{"formula": "Eu(BH4)2", "sg": "Fdd2", "xc": "r2SCAN", "electron DOS effective mass [m0]": 0.40, "effective DOS N_c (T = 300 K) [cm⁻³]": 6.3e+18, "energy separation to the next conduction band of the same spin [eV]": 0.56, "absolute energy difference between the majority- and minority-spin conduction band edges [eV]": 0.48, "effective mass of holes [m0]": 38, "valence band DOS mass [m0]": 14}